Calculated properties

We ran r2SCAN+rVV10 on a-ZnGeGaWOx (Zn:Ge:Ga:W = 48:30:12:10) (remark: a learned potential made the glass) and found that its minimum thermal conductivity at 300 K (Cahill-Pohl model) is 0.84 W m⁻¹ K⁻¹, its Cahill minimum lattice thermal conductivity κ_min at high temperature is 0.92 W m⁻¹ K⁻¹, its longitudinal sound speed c_L is 4.48 km s⁻¹ and its transverse sound velocity is 2.31 km s⁻¹.
We ran r2SCAN with HSE06's shift on a-SnZnGaOx (Sn:Zn:Ga = 41:39:20) (remark: a learned potential made the glass) and found that its index of refraction at 633 nm is 2.032.
When a-SiAlTiBOx (Si:Al:Ti:B = 58:16:15:11) is calculated with r2SCAN+rVV10 (remark: a learned potential made the glass; the cells have voids), the ⟨Z*⟩ of Al is 2.73 e, the ⟨Z*⟩ of B is 2.27 e, the ⟨Z*⟩ of O is -1.71 e, the ⟨Z*⟩ of Si is 3.32 e and the ⟨Z*⟩ of Ti is 3.82 e.
When a-Ge–Te–Se (18 at.% Ge, 12 at.% Te and 70 at.% Se) is calculated with r2SCAN+rVV10 (remark: a learned potential made the glass), the density d is 4.42 g/cm3.